When an O atom (neighbours Zn at 1.89 Å (which has 4 O), Zn at 1.90 Å (4 O), Zn at 1.99 Å (4 O), Zn at 2.10 Å (5 O)) in a-InGaZnO$_{4}$ (cooling rate 270 K/ps) (pristine, quenched model 6) is calculated with LAK ΔSCF on r2SCAN geometries (remark: not checked against measurements; a learned potential made the glass), the O 1s core-level binding energy shift relative to the O average in the defect-free film is -0.20 eV.